Simulation summary

According to DFT-PBEsol, a nanosheet of TiSSe (in-plane uniaxial ε = +1.2%, ⊥ shortest lattice translation) has an E_vac − EF of 5.51 eV.

According to WC, a nanosheet of ZrSnS2Se2 (-1.2% in-plane biaxial strain) has an E_vac − EF of 5.92 eV.

According to DFT-PBE, a nanosheet of VSe2 has an E_vac − EF of 4.99 eV.

At the RPBE level, a nanosheet of TaMoO4 shows an E_vac − EF of 7.47 eV.

At the MS2 level, a nanosheet of WPtTe4 shows an E_vac − EF of 4.27 eV.

At the rSCAN level, a nanosheet of C (-1.5% in-plane biaxial strain) (remark: doubtful) shows an E_vac − EF of 4.18 eV.

At the DFT-PBE level, a nanosheet of NaGaSSe (remark: doubtful) shows an E_vac − EF of 6.53 eV.

According to MS2, a sheet of WMoReS6 (+2.4% uniaxial strain in its plane, at right angles to a shortest lattice vector) has an E_vac − EF of 4.50 eV.

According to DFT-PBEsol, a sheet of FeBiSbTe4 has an E_vac − EF of 4.37 eV.

According to MS2, a nanosheet of Re3WS4Se4 (remark: doubtful) has an E_vac − EF of 3.97 eV.

According to PW91, a nanosheet of ReMoS4 has an E_vac − EF of 4.54 eV.

According to DFT-PBE, a nanosheet of PbSnGeTe4 (+1.6% in-plane biaxial strain) (remark: doubtful) has an E_vac − EF of 5.14 eV.

At the DFT-PBEsol level, a nanosheet of TaRhTe4 shows an E_vac − EF of 4.49 eV.

According to DFT-PBEsol, a nanosheet of ZrSnTe4 (+1.6% in-plane biaxial strain) has an E_vac − EF of 5.32 eV.

At the DFT-PBE level, a nanosheet of ReSTe (remark: doubtful) shows an E_vac − EF of 3.82 eV.

According to DFT-PBEsol, a nanosheet of HfTiSe2Te2 (remark: doubtful) has an E_vac − EF of 5.04 eV.

According to PBEsol+D3, a nanosheet of CuSn3O4 (in-plane uniaxial ε = +6%, ⊥ shortest lattice translation) (remark: doubtful) has an E_vac − EF of 4.66 eV.

At the r2SCAN+rVV10 level, a nanosheet of TaMoTe4 (+2% in-plane biaxial strain) shows an E_vac − EF of 5.15 eV.

According to DFT-PBEsol, a nanosheet of HfSnSeSTe2 (remark: doubtful) has an E_vac − EF of 5.45 eV.

According to DFT-PBE, a nanosheet of ZrTiP2Cl2 (remark: doubtful) has an E_vac − EF of 5.55 eV.

At the DFT (LDA) level, a nanosheet of CdO shows an E_vac − EF of 4.43 eV.

According to DFT-PBE, a nanosheet of NiO has an E_vac − EF of 4.87 eV.

According to DFT-PBEsol, a nanosheet of VSnSe4 has an E_vac − EF of 5.42 eV.

According to PBE+D3(BJ), a sheet of W2Mo2STe7 (+2.25% biaxial strain in its plane) (remark: doubtful) has an E_vac − EF of 4.50 eV.